[r²SCAN] Tc2Si (space group P21/m): shear modulus G = 100 GPa, tensile modulus = 267 GPa
[HSE] Ti2LuNaO6 (space group Pmn21): calculated minimum direct band gap = 4.16 eV
[r²SCAN] AgLiF3 (space group Cmmm), (1 1 1)-oriented surface: surface energy = 0.4 J/m²
[r²SCAN] MgTaN2 (space group I41/amd), (001) surface: surface energy = 1.3 J/m²
[derived from the RPA on the spins' coupling (on r2SCAN+U's orbitals)] Mn5Te4O12Cl2 (space group P21/c): EFM − E_AFM for the lowest antiparallel configuration (RPA) = 13 meV per magnetic atom
[r²SCAN] Ti3MgN4 (space group Cmmm): calculated band-gap energy = 0.0 eV
[r2SCAN+U] Li2MoP2O8 (space group P-3): mean atomic volume = 12 Å^3/atom
[r2SCAN+rVV10] Ca2SrSb2 (space group P-3m1): mass density = 3.80 g/cm^3, energy above the convex hull of competing phases = -13 meV/atom, cohesive energy of the solid = 3.64 eV atom⁻¹
[HSE] paraelectric LN (space group R-3c): calculated band-gap energy = 3.9 eV; vs lab value: LiNbO3 (R3c): optical gap 3.8 eV (single crystal, onset of fundamental absorption, approximate)
[r2SCAN+U] inverse trirutile WCr2O6 (space group P42/mnm): shear modulus G = 115 GPa, tensile modulus = 296 GPa
[r²SCAN] H-neodymium orthoborate: E_form = -3.3 eV atom⁻¹
[r2SCAN+rVV10] Li2Ca2P6O18·8H2O (space group P-1): E_form = -1.9 eV atom⁻¹
[r²SCAN] ZnSr2TeO6 (space group C2/m): mean atomic volume = 13 Å^3/atom
[HSE] Cu3SiO4 (space group I-42m): calculated minimum direct band gap = 0.64 eV
[r²SCAN] Ga4SiO8 (space group C2/m): shear modulus G = 89 GPa, tensile modulus = 231 GPa
[r²SCAN] Rh3Zr2Hf (space group P-3m1): mass density = 10.58 g/cm^3, energy above the convex hull of competing phases = 92 meV/atom, cohesive energy of the solid = 6.50 eV atom⁻¹, Fermi-level density of states = 0.91 per eV per atom